Relaxed structures from a DFT study of GaEt3 adsorbed on Si(110), with one H on each top Si atom

They can include metastable forms and reference structures, such as a clean host or a free molecule. Learned potentials proposed many of the starting structures, and made any amorphous part.

A slab (C6GaH39Si60), relaxed in r2SCAN+rVV10 with the first 24 atoms held:
106
Lattice="11.531 0 0 0 10.8715 0 0 0 31" pbc="T T F"
H 0 0.874 5
H 3.844 0.874 5
H 7.687 0.874 5
H 1.922 3.203 5
H 5.766 3.203 5
H 9.609 3.203 5
H 0 6.309 5
H 3.844 6.309 5
H 7.687 6.309 5
H 1.922 8.639 5
H 5.766 8.639 5
H 9.609 8.639 5
Si 0 0 6.214
Si 3.844 0 6.214
Si 7.687 0 6.214
Si 1.922 4.077 6.214
Si 5.766 4.077 6.214
Si 9.609 4.077 6.214
Si 0 5.436 6.214
Si 3.844 5.436 6.214
Si 7.687 5.436 6.214
Si 1.922 9.513 6.214
Si 5.766 9.513 6.214
Si 9.609 9.513 6.214
Si 0 1.359 8.129
Si 3.843 1.359 8.128
Si 7.687 1.359 8.129
Si 1.921 2.717 8.13
Si 5.765 2.717 8.129
Si 9.609 2.718 8.129
Si 0 6.794 8.128
Si 3.843 6.795 8.126
Si 7.687 6.793 8.13
Si 1.921 8.153 8.129
Si 5.765 8.153 8.129
Si 9.609 8.153 8.127
Si -0.001 0.002 10.049
Si 3.843 0.001 10.047
Si 7.687 0.001 10.048
Si 5.763 4.073 10.05
Si 0 5.433 10.046
Si 3.841 5.433 10.041
Si 7.685 5.432 10.049
Si 1.921 9.515 10.048
Si 5.765 9.514 10.048
Si 9.609 9.513 10.043
Si 1.921 4.072 10.052
Si 9.608 4.074 10.051
Si -0.001 1.357 11.973
Si 3.841 1.351 11.971
Si 7.685 1.357 11.97
Si 1.922 2.718 11.98
Si 5.763 2.714 11.972
Si 9.608 2.717 11.973
Si 3.843 6.793 11.954
Si 7.686 6.791 11.967
Si 11.529 6.794 11.962
Si 1.92 8.153 11.967
Si 5.765 8.151 11.965
Si 9.607 8.152 11.958
Si 1.926 4.093 13.891
Si 5.766 4.085 13.88
Si 9.61 4.087 13.884
Si 0 5.431 13.874
Si 3.851 5.434 13.865
Si 7.688 5.429 13.883
Si 1.915 9.526 13.879
Si 5.765 9.509 13.882
Si 9.597 9.509 13.872
Si 3.848 10.858 13.888
Si 7.682 10.858 13.88
Si 11.515 10.858 13.886
H 3.873 6.341 15.049
H 3.863 0.883 15.081
H 7.686 0.857 15.095
H 11.51 0.867 15.093
H 1.93 3.221 15.107
H 5.757 3.216 15.096
H 9.614 3.214 15.097
H 7.686 6.304 15.095
H 11.524 6.323 15.074
H 1.901 8.617 15.081
H 5.768 8.631 15.092
H 9.582 8.616 15.067
H 2.009 6.086 16.52
H 1.964 0.584 16.738
H 11.116 9.595 16.715
H 3.818 9.675 16.783
H 10.373 7.149 16.901
H 4.36 6.77 17.297
C 2.203 6.504 17.515
Ga 1.709 8.418 17.477
C 2.562 0.367 17.628
C 11.347 8.977 17.592
C 3.108 9.812 17.609
H 3.355 1.12 17.673
C 10.328 7.848 17.74
H 9.3 8.22 17.796
H 3.907 5.175 17.891
C 3.649 6.238 17.935
H 1.504 5.985 18.181
H 11.275 9.669 18.44
H 1.909 0.531 18.488
H 3.693 9.613 18.515
H 10.509 7.263 18.645
H 3.836 6.574 18.957

A slab (C6GaH39Si60), relaxed in r2SCAN+rVV10 with the first 24 atoms held:
106
Lattice="11.531 0 0 0 10.8715 0 0 0 31" pbc="T T F"
H 0 0.874 5
H 3.844 0.874 5
H 7.687 0.874 5
H 1.922 3.203 5
H 5.766 3.203 5
H 9.609 3.203 5
H 0 6.309 5
H 3.844 6.309 5
H 7.687 6.309 5
H 1.922 8.639 5
H 5.766 8.639 5
H 9.609 8.639 5
Si 0 0 6.214
Si 3.844 0 6.214
Si 7.687 0 6.214
Si 1.922 4.077 6.214
Si 5.766 4.077 6.214
Si 9.609 4.077 6.214
Si 0 5.436 6.214
Si 3.844 5.436 6.214
Si 7.687 5.436 6.214
Si 1.922 9.513 6.214
Si 5.766 9.513 6.214
Si 9.609 9.513 6.214
Si -0.001 1.359 8.129
Si 3.844 1.361 8.127
Si 7.688 1.359 8.13
Si 1.921 2.717 8.128
Si 5.767 2.718 8.13
Si 9.61 2.718 8.129
Si -0.001 6.795 8.13
Si 3.844 6.795 8.126
Si 7.689 6.795 8.128
Si 1.921 8.153 8.127
Si 5.766 8.153 8.126
Si 9.609 8.155 8.131
Si 3.844 0.004 10.047
Si 1.92 4.075 10.048
Si 3.844 5.431 10.04
Si 7.689 5.434 10.046
Si 11.53 5.434 10.05
Si 1.922 9.516 10.042
Si 5.766 9.517 10.04
Si 0.001 0.003 10.051
Si 7.688 0.003 10.053
Si 5.768 4.075 10.052
Si 9.609 4.072 10.052
Si 9.61 9.515 10.051
Si 3.843 6.795 11.95
Si 0.003 1.357 11.976
Si 3.845 1.362 11.968
Si 7.684 1.355 11.981
Si 1.923 2.723 11.973
Si 5.766 2.724 11.981
Si 9.609 2.714 11.975
Si 0.001 6.793 11.969
Si 7.689 6.795 11.961
Si 1.922 8.154 11.956
Si 5.765 8.152 11.951
Si 9.611 8.155 11.97
Si 1.926 4.092 13.887
Si 5.768 4.101 13.891
Si 9.611 4.087 13.881
Si 0.001 5.431 13.886
Si 3.844 5.442 13.866
Si 7.695 5.438 13.877
Si 1.925 9.516 13.868
Si 5.756 9.51 13.865
Si 9.61 9.513 13.888
Si 7.683 10.849 13.891
Si 0.002 10.857 13.887
Si 3.842 10.864 13.877
H 7.672 0.848 15.108
H 0.011 0.857 15.102
H 3.843 0.873 15.085
H 1.934 3.208 15.092
H 5.759 3.234 15.109
H 9.606 3.217 15.097
H 7.716 6.328 15.077
H 11.525 6.308 15.097
H 3.841 6.354 15.052
H 1.937 8.621 15.065
H 5.735 8.602 15.055
H 9.614 8.634 15.098
H 5.89 6.172 16.645
H 1.894 6.969 16.671
H 3.264 4.809 16.938
H 7.188 8.361 16.858
H 4.715 10.133 16.867
H 2.153 10.186 16.901
C 2.448 6.728 17.586
C 5.854 6.782 17.557
Ga 4.135 7.756 17.555
H 1.668 4.68 17.669
C 2.621 5.216 17.724
H 8.027 7.046 17.669
C 7.11 7.643 17.678
C 4.131 9.726 17.701
C 2.762 10.398 17.783
H 2.838 0.615 17.867
H 5.808 6.053 18.375
H 1.828 7.122 18.4
H 7.111 8.223 18.605
H 2.193 10.046 18.647
H 4.726 9.964 18.592
H 3.086 4.95 18.676
